Computed values

The neutral point defect V$_{\mathrm{Pt}}$ (next to 2 Al, 2 Mo, 2 Nb and 6 Pt) in NbMo$_2$Pt$_4$Al$_4$ (Cm, no. 8) (periodic cell with 33 atoms) was studied in DFT-HSE06 (remark: doubtful: the average over energy may be far from the value at the Fermi level itself, and can even change the other way), where its average DOS within approximately ±0.4 eV of the Fermi level equals 0.409 states/eV per atom.
Within rev-vdW-DF2, Hf$_2$Zr$_2$S$_5$Te$_3$ (P1, no. 1) is found to have an average DOS within approximately ±0.4 eV of the Fermi level of 0.209 states/eV per atom.
A neutral In-on-Pd antisite (site 4 of 4) in Pd9In2Sb (P4/mmm) (24-atom cell) was studied in DFT-HSE06, where its average DOS within approximately ±0.4 eV of the Fermi level equals 0.212 states/eV per atom.
Within DFT-PBEsol, the neutral point defect La$_{\mathrm{Ga}}$ (5-fold site) in LaRhGa$_3$ (I4mm, no. 107) (periodic cell with 25 atoms) is found to have an average DOS within approximately ±0.4 eV of the Fermi level of 0.557 states/eV per atom.
Within DFT-r2SCAN, the neutral point defect V$_{\mathrm{In}}$ (next to 6 In and 6 Mg) in Mg$_2$In$_3$ (R$\bar{3}$m, no. 166) (periodic cell with 35 atoms) is found to have an average DOS within approximately ±0.4 eV of the Fermi level of 0.363 states/eV per atom.
The point defect Pb$_{\mathrm{Cr}}$ (14-fold site) in elemental chromium (Cr) (Pm$\bar{3}$n, no. 223) (1/32 substitution) was studied in HISS, where its average DOS within approximately ±0.4 eV of the Fermi level equals 0.430 states/eV per atom.
The neutral point defect Co$_{\mathrm{Pd}}$ in PdPtCo$_2$Ge$_2$ (P4mm, no. 99) (periodic cell with 24 atoms) was studied in DFT-HSE06 (remark: doubtful: the cells may be in different spin or electronic states, so their differences needn't come from the stated change), where its average DOS within approximately ±0.4 eV of the Fermi level equals 0.268 states/eV per atom, its electron spin polarization in an energy window around E$_F$ equals 2.34 %, its total spin magnetic moment of the cell equals 13.02 μ_B and its largest on-site spin moment equals 2.100 μ_B.
Ag$_6$ZnGa$_5$ (C2/m, no. 12) was studied in DFT-PBEsol, where its average DOS within approximately ±0.4 eV of the Fermi level equals 0.341 states/eV per atom.
Cl substituting for N in Ti4SnSiN2 (P-6m2) (1 in 8) was studied in r2SCAN-L, where its average DOS within approximately ±0.4 eV of the Fermi level equals 0.660 states/eV per atom.
Within DFT-r2SCAN, Mo substituting for Zr in C15 ZrCr2 (Fd-3m) (1 in 8) (remark: doubtful: the average over energy may be far from the value at the Fermi level itself, and can even change the other way) is found to have an average DOS within approximately ±0.4 eV of the Fermi level of 0.708 states/eV per atom.
The point defect Hf$_{\mathrm{Sc}}$ in Y$_4$ScAs$_5$ (I4/m, no. 87) (1/4 substitution) was studied in DFT-HSE06, where its average DOS within approximately ±0.4 eV of the Fermi level equals 0.093 states/eV per atom.
Sb substituting for S (site 1 of 2) in UScS3 (Cmcm) (16.7% Sb) was studied in DFT-r2SCAN, where its average DOS within approximately ±0.4 eV of the Fermi level equals 0.478 states/eV per atom, its electron spin polarization in an energy window around E$_F$ equals 65.54 %, its total spin magnetic moment of the cell equals 4.752 μ_B and its largest on-site spin moment equals 2.356 μ_B.
Within OFR2, a neutral Mg-on-As antisite in Mg4Rh7As6 (Im-3m) (34-atom cell) is found to have an average DOS within approximately ±0.4 eV of the Fermi level of 0.312 states/eV per atom.
Within DFT-HSE06, C substituting for N (site 1 of 2) in Ti4GeN3 (P63/mmc) (5.56% C) is found to have an average DOS within approximately ±0.4 eV of the Fermi level of 0.346 states/eV per atom.
Within DFT (LDA), the neutral point defect Ge$_{\mathrm{Ga}}$ in PtGaGe (F$\bar{4}$3m, no. 216) (periodic cell with 24 atoms) is found to have an average DOS within approximately ±0.4 eV of the Fermi level of 0.299 states/eV per atom.
Ca$_9$In$_4$N (P$\bar{1}$, no. 2) was studied in HISS, where its average DOS within approximately ±0.4 eV of the Fermi level equals 0.523 states/eV per atom.
Within DFT-r2SCAN, Pt$_2$Pd$_6$AsP (Cm, no. 8) is found to have an average DOS within approximately ±0.4 eV of the Fermi level of 0.466 states/eV per atom and a mixing energy relative to PtPd$_3$P and PtPd$_3$As in the C2/m structure of 4.511 meV per atom.
Within HSE12s, A15 Mo$_3$Pt is found to have an average DOS within approximately ±0.4 eV of the Fermi level of 0.838 states/eV per atom.
Within HSE12, the neutral point defect He$_{\mathrm{i}}$ in Rb$_2$NbCl$_6$ (Fm$\bar{3}$m, no. 225) (periodic cell with 36 atoms) (remark: doubtful: the run may have ended in a false, metastable or unconverged electronic or spin state) is found to have an average DOS within approximately ±0.4 eV of the Fermi level of 0.372 states/eV per atom.
SrSnCdSb$_2$ (Cmc2$_1$, no. 36) was studied in DFT-r2SCAN, where its average DOS within approximately ±0.4 eV of the Fermi level equals 0.130 states/eV per atom.
The point defect Ru$_{\mathrm{Rh}}$ in V$_5$RhSi$_2$ (P$\bar{4}$m2, no. 115) (1/4 substitution) was studied in v2-sregTM, where its average DOS within approximately ±0.4 eV of the Fermi level equals 0.649 states/eV per atom.
Within DFT-r2SCAN, WMoGe$_2$Si$_2$ (P4/mmm, no. 123) is found to have an average DOS within approximately ±0.4 eV of the Fermi level of 0.152 states/eV per atom.
Within DFT-HSE06, the neutral point defect V$_{\mathrm{Sr}}$ in SrTiPd$_6$ (P4/mmm, no. 123) (periodic cell with 32 atoms) is found to have an average DOS within approximately ±0.4 eV of the Fermi level of 0.372 states/eV per atom.
Within DFT-r2SCAN, Ta2WMo (F-43m) is found to have an average DOS within approximately ±0.4 eV of the Fermi level of 0.716 states/eV per atom.